crystal & space group & system & theory & remark & result \\
\hline
Pt8Te & I4/mmm & - & LDA & - & electronic DOS in a window of about ±0.4 eV centered on the Fermi energy 0.948 states/eV per atom \\
Ag2CuSnSe4 & I-4 & neutral Cu-on-Sn antisite, 32-atom cell & r²SCAN & - & electronic DOS in a window of about ±0.4 eV centered on the Fermi energy 0.594 states/eV per atom \\
Al1 Ga1 Pt2 Sr1 (100) & #119 & 10.5 Å slab & WC & - & work function 3.4 eV \\
Ge1 Na1 P1 (11-20) & #186 & 7.2 Å slab & GGA-PBEsol & - & ionization potential 3.7 eV \\
Al1 Mn2 Mo1 & - & film, in (110) orientation,, with a thickness of about 8 Å & GGA-PBEsol & - & lattice parameter along the a axis 4.165 angstrom; unit-cell parameter b 5.753 angstrom; average nearest-neighbor distance 2.474 angstrom; thickness excluding van der Waals radii 6.698 angstrom \\
Hf1 Ni1 Si2 Ti1 & #119 & - & r²SCAN & - & volume 15 Å³/atom \\
Sc4Ir7Ge6 & Im-3m & Ti substituting for Sc, 1 in 8 & SevenNet-0 (machine-learned potential) & - & ΔE_sub 0.6 eV \\
Hf3Zr4N7 & C2/m & neutral C interstitial, 42-atom cell, from the pure elements & HSE06 & doubtful: it includes the strain energy of another functional's geometry & E_form 3.9 eV \\
Cu1 F6 Mg1 Na1 & #149 & neutral H interstitial, cell size N_atoms = 27 & HISS & doubtful & theoretical largest gap near E_F 4.081 eV \\
ordered In0.2Ga0.2Al0.6P & #1 & Cd substituting for Al (site 2 of 3), site fraction 1/12 & GGA-PBEsol & doubtful & ΔE_sub 1.8 eV \\
Ni1 Pd2 Pt1 S8 & #12 & - & PBEsol+DMFT & - & highest long-lived on-site d-electron moment in the paramagnetic (PM) phase 0.037 μB; max. instantaneous d moment 1.106 μB \\
Cs1 Cu3 S2 & #164 & - & HSE06 & - & theoretical largest gap near E_F 2.854 eV; theoretical E_LUMO − E_HOMO 2.854 eV \\
TaMo3 & C2/m & (100) surface, 7.9 Å film & vdW-DF3-opt2 & - & electronic DOS in a window of about ±0.2 eV centered on the Fermi energy 0.953 states/eV per atom \\
Ca8Pt5Au & I-4 & neutral Pt vacancy (site 1 of 2), 28-atom cell, from the pure elements & PET-OMat-S (machine-learned potential) & - & E_form 1.3 eV \\
cubic double perovskite Ba2YMoO6 & - & Sn substituting for Mo, site fraction 1/4 & GGA-PBEsol & - & electronic DOS in a window of about ±0.4 eV centered on the Fermi energy 0.279 states/eV per atom \\
Ag1 Au2 Mg4 Rh1 (11-20) & #166 & 11.3 Å slab & r2SCAN+SOC & - & work function 4.2 eV \\
Co4 Pt1 Ti1 & #216 & neutral vacant Co site, 24-atom cell, chemical potentials of the pure elements & r²SCAN & doubtful & E_form 1.0 eV \\
O5 Sc6 & #12 & N substituting for O (site 3 of 3), site fraction 1/15 & GGA-PBEsol & - & ΔE_sub 1.6 eV \\
Ga2 Ge2 O7 (010) & #12 & 8.5 Å slab & SevenNet-0 (machine-learned potential) & - & surface energy 0.7 J/m² \\
Cd4STe3 & Amm2 & Se substituting for S, 1 in 4 & GGA-PBEsol & - & theoretical largest gap near E_F 0.240 eV; theoretical E_LUMO − E_HOMO 0.240 eV \\
Al1 Ge1 Te3 & - & isolated sheet & mBEEF & - & ionization potential 5.7 eV \\
CuAu-ordered CuInS2 & #115 & Al substituting for In, site fraction 1/8 & r2SCAN+D3(BJ) & - & ΔE_sub -1.2 eV \\
SnGe5 & Cmc21 & (100) surface, 12.3 Å film, hydrogen-capped & HSE06 & - & ionization potential 4.6 eV \\
BaMgAg2In & I-4m2 & (100) surface, 9.0 Å film & PET-MAD-S 1.6 (machine-learned potential) & - & surface energy 0.7 J/m² \\